DFT results

a-InGaZnO₄ obtained at a quenching rate of 3 K ps⁻¹, O atom (neighbours Ga at 1.83 Å (which has 4 O), Zn at 1.92 Å (4 O), Zn at 1.93 Å (4 O)), non-defective cell, melt-quench realization 1, spectrum broadened by 1 eV, photon energies calibrated using the experimental ZnO peak / r2SCAN with half a core hole (remark: not checked against measurements; a learned potential made the glass) / oxygen K-edge photoabsorption cross section at peak 1 of 2: 1.30 Mb / absolute height of the 2nd of 2 peaks in the oxygen K-edge absorption spectrum: 0.43 Mb
Sn(NMe2)4 adsorbed on bare monoclinic ZrO2(-111), non-dissociative adsorption, θ = 0.75 nm⁻² / rev-vdW-DF2//r2SCAN+rVV10 (remark: not checked against measurements) / Ead (negative values indicate attraction to the surface): -2.68 eV